Task: estimate the r2SCAN+D3(BJ) result for V<sub>3</sub>NbS<sub>12</sub> (space group P1, triclinic) (remark: doubtful: it includes the strain energy of another functional's geometry).
Answer: ΔH<sub>mix</sub> relative to NbS<sub>3</sub> (P-1) and VS<sub>3</sub> (P-1) 16.64 meV atom⁻¹